{"compound": "an O vacancy with added NH near the interface of orthorhombic Hf0.5Zr0.5O2(100) on amorphous Al2O3", "system": "0.0 Å into the amorphous Al2O3 from interface 1", "method": "HISS", "remark": "one site in one model; shallow levels aren't counted; the passivant doesn't stay bonded at the defect; a more oxidized form may be more stable", "stable charge with the Fermi level at the VBM of orthorhombic Hf0.5Zr0.5O2 [e]": 4, "stable charge with the Fermi level at the CBM of orthorhombic Hf0.5Zr0.5O2 [e]": 0.00}
{"compound": "O vacancy plus H close to the interface between orthorhombic-phase Hf₀.₅Zr₀.₅O₂(100) and amorphous SiO₂", "system": "0.3 Å into the orthorhombic Hf0.5Zr0.5O2 from interface 2", "method": "r2SCAN meta-GGA", "remark": "one site in one model; shallow levels aren't counted; the passivant doesn't stay bonded at the defect; a nearby site is lower; a lower state of another sort isn't counted; includes a wider rearrangement of the stack; its depth differs with its charge", "stable charge with the Fermi level at the VBM of orthorhombic Hf0.5Zr0.5O2 [e]": 3, "stable charge with the Fermi level at the CBM of orthorhombic Hf0.5Zr0.5O2 [e]": 1}